- BaSc2S4O12 [P-1]: mBEEF calculated lowest direct bandgap 4.306 eV
- SnS2 (tin disulfide) [R-3m]: HSE06+D3(BJ) calculated lowest direct bandgap 2.535 eV [expt.: SnS2 (CdI2 type, P-3m1): smallest direct gap 2.88 eV (single crystal, forbidden direct transitions, optical absorption)]